Calculated properties

Calculations on ScSi2O6 in P-1 with r2SCAN meta-GGA yield a ΔE_f of -2.98 eV/atom.
Calculations on YZr2Te3 in Amm2 with r²SCAN+rVV10 yield a mass density of 7.06 g/cm^3, a formation energy with respect to competing phases of 66 meV/atom, an energy of cohesion of 5.17 eV/atom and a DOS at the Fermi level of 0.21 per eV per atom.
Calculations on BiCoGeO5 in P-1 with r²SCAN+U+rVV10 yield a mass density of 6.59 g/cm^3 and a formation energy with respect to competing phases of 88 meV/atom.
With r²SCAN+rVV10, we obtain for GeSb2S7 in P63cm a ΔE_f of -0.05 eV/atom.
With HSE06 hybrid DFT, we obtain for Mg2Si3(BF4)4F12 in P3 a theoretical smallest direct gap of 10.14 eV.
With r2SCAN meta-GGA, we obtain for a (001)-oriented AlTe2I surface in I212121 a surface energy per unit area of 0.04 J/m2.
With r2SCAN meta-GGA, we obtain for DyMnSi in Pnma a bulk elastic modulus of 86 GPa.
With r2SCAN meta-GGA, we obtain for In2B3 in C2/m a total magnetic moment per atom of 0.00 μB per atom.